{"formula": "trigonal Be3 Te4 Zn1", "sg": "P3m1", "case": "(11-22)-oriented surface", "xc": "r2SCAN+rVV10", "remark": "perhaps lowered by a distortion", "surface energy [J/m²]": 0.59}
{"formula": "cubic erbium(II) chloride", "sg": "F-43m", "case": "(100)-oriented surface", "xc": "r2SCAN+D4", "surface energy [J/m²]": 0.42}
{"formula": "cubic Ba4 Ir3 Si20", "sg": "Pm-3n", "case": "(211)-oriented surface", "xc": "DFT-r2SCAN", "surface energy [J/m²]": 0.83}
{"formula": "rhombohedral Al3 V1 Zr2", "sg": "R-3m", "case": "(01-12)-oriented surface", "xc": "DFT-r2SCAN", "surface energy [J/m²]": 2.08}
{"formula": "TiVB3", "sg": "Cmcm", "case": "(101) surface", "xc": "DFT-r2SCAN", "surface energy [J/m²]": 3.38}
{"formula": "tetragonal O12 Si4 Sr2 Th1", "sg": "P4/nbm", "case": "(310)-oriented surface", "xc": "DFT-r2SCAN", "remark": "may be polar", "surface energy [J/m²]": 1.42}
{"formula": "schiavinatoite (NbBO4)", "case": "(101)-oriented surface", "xc": "DFT-r2SCAN", "surface energy [J/m²]": 0.90}
{"formula": "TbScFe2Si4", "sg": "P21/m", "case": "(211) surface, no spin", "xc": "DFT-r2SCAN", "surface energy [J/m²]": 1.60}
{"formula": "monoclinic As3 Sb1 Se6", "sg": "P2_1/m", "case": "(10-3)-oriented surface", "xc": "r2SCAN+rVV10", "surface energy [J/m²]": 0.21}
{"formula": "cubic antiperovskite Ni3CuN", "case": "(111)-oriented surface", "xc": "DFT-r2SCAN", "surface energy [J/m²]": 1.94}
{"formula": "orthorhombic Cu4 Ni1 Sr1", "sg": "Cmmm", "case": "(110)-oriented surface, spin-paired calculation", "xc": "DFT-r2SCAN", "surface energy [J/m²]": 1.22}
{"formula": "cubic rhodium(III) fluoride", "sg": "Pm-3m", "case": "(100)-oriented surface", "xc": "DFT-r2SCAN", "surface energy [J/m²]": 0.64}
{"formula": "tetragonal Cu2 Se2 Tl1", "sg": "I4/mmm", "case": "(001)-oriented surface", "xc": "DFT-r2SCAN", "surface energy [J/m²]": 0.21}
{"formula": "triclinic Be8 Ge8 N1 P15", "sg": "P1", "case": "(1-10)-oriented surface", "xc": "DFT-r2SCAN", "surface energy [J/m²]": 1.05}
{"formula": "PtAlSn", "sg": "F-43m", "case": "(331) surface", "xc": "DFT-PBEsol", "surface energy [J/m²]": 1.13}
{"formula": "monoclinic F32 Ge7 Hf3 Si1 Tc1", "sg": "Pm", "case": "(001)-oriented surface", "xc": "r2SCAN+rVV10", "remark": "may be polar", "surface energy [J/m²]": 0.33}
{"formula": "Ta4PtZn2", "sg": "Cmmm", "case": "(221) surface", "xc": "DFT-r2SCAN", "surface energy [J/m²]": 2.51}
{"formula": "CoSi3P3", "sg": "Cm", "case": "(010) surface, no spin", "xc": "DFT-r2SCAN", "surface energy [J/m²]": 1.74}
{"formula": "Os4ZnAl6Si", "sg": "P2", "case": "(001) surface", "xc": "DFT-r2SCAN", "surface energy [J/m²]": 2.44}
{"formula": "tetragonal Cu1 I4 La1", "sg": "P4/nbm", "case": "(001)-oriented surface", "xc": "r2SCAN+D4", "surface energy [J/m²]": 0.08}
{"formula": "orthorhombic B1 Co1 Ta1", "sg": "Pnma", "case": "(012)-oriented surface", "xc": "DFT-r2SCAN", "surface energy [J/m²]": 3.39}
{"formula": "cubic spinel zinc indate", "case": "(310)-oriented surface", "xc": "DFT-r2SCAN", "remark": "may be polar", "surface energy [J/m²]": 1.34}
{"formula": "tetragonal Ca1 Rh2 Si2", "sg": "I4/mmm", "case": "(001)-oriented surface", "xc": "DFT-r2SCAN", "surface energy [J/m²]": 1.30}
{"formula": "rhombohedral Hf2 Os10 Sc5 Ta3", "sg": "R-3m", "case": "(0001)-oriented surface", "xc": "DFT-r2SCAN", "surface energy [J/m²]": 3.04}
{"formula": "monoclinic Mg2 O3 Zn1", "sg": "C2/m", "case": "(131)-oriented surface", "xc": "DFT-r2SCAN", "surface energy [J/m²]": 1.00}
{"formula": "orthorhombic Bi2 Mg1 Te4", "sg": "Cmc2_1", "case": "(130)-oriented surface", "xc": "r2SCAN+rVV10", "surface energy [J/m²]": 0.42}
{"formula": "orthorhombic Co1 Mn1 Ti1", "sg": "Cmcm", "case": "(011)-oriented surface", "xc": "DFT-r2SCAN", "surface energy [J/m²]": 2.46}
{"formula": "HfFeCo", "sg": "Imma", "case": "(110) surface", "xc": "DFT-r2SCAN", "surface energy [J/m²]": 2.62}
{"formula": "cubic Mg1 O4 Tl2", "sg": "Fd-3m", "case": "(100)-oriented surface", "xc": "DFT-r2SCAN", "surface energy [J/m²]": 0.91}
{"formula": "W3Ni2CP", "sg": "Fd-3m", "case": "(211) surface, no spin", "xc": "DFT-r2SCAN", "surface energy [J/m²]": 2.63}
{"formula": "CdAl2SnAs4", "sg": "I-4", "case": "(110) surface", "xc": "DFT-r2SCAN", "remark": "may be polar", "surface energy [J/m²]": 0.74}
{"formula": "trigonal La2 O1 Sn1", "sg": "P3_121", "case": "(02-21)-oriented surface", "xc": "DFT-r2SCAN", "surface energy [J/m²]": 0.79}